DFT results

A neutral vacancy on the oxygen sublattice (site 3 of 3) in PbTiSr2O6 (space group P2_1/c, #14) (40-atom cell, from the pure elements) was studied in BEEF-vdW (remark: doubtful: it includes the strain energy of another functional's geometry), where its formation energy equals 1.9 eV.

A neutral N interstitial in Cu5Si2S7 (space group C2) (28-atom cell, from the pure elements) was studied in MS-PBEl (remark: doubtful: it includes the strain energy of another functional's geometry), where its formation energy equals 2.3 eV.